Calculated properties

Zn2AgLaSi in Imm2 by DFT-r2SCAN -> ΔH_f -0.45 eV/atom